Simulation summary

Within DFT-LDA, CuNi₂Co (space group C2/m, monoclinic) (under biaxial strain of +2% in the (001) plane, other dimensions fixed) is found to have a magnetic moment of 0.68 μB/atom.

Within r2SCAN meta-GGA, CuK₂Cl₄ (space group P4/mmm, tetragonal) (remark: not the ground state) is found to have a magnetic moment of 0.14 μB/atom.

Ni₅Pt₂Fe₃ (space group C2/m, monoclinic) (ε_biax = +3% in the (001) plane) was studied in DFT (PBE) (remark: doubtful), where its magnetic moment equals 1.23 μB/atom.

Bi₄Mn₂MgCa (space group Pmm2, orthorhombic) was studied in DFT (PBEsol), where its magnetic moment equals 0.00 μB/atom.

VScBr₆ (space group P3̄1m, trigonal) was studied in optB88-vdW, where its magnetic moment equals 0.25 μB/atom.

Within SCAN, TiV2NbO8 (space group Cmm2) is found to have a magnetic moment of 0.25 μB/atom.

CoCuHg2 (space group P4/mmm) was studied in DFT (PBE), where its magnetic moment equals 0.34 μB/atom.

Within vdW-DF2, Co3Pd (space group P-6m2) is found to have a magnetic moment of 1.33 μB/atom.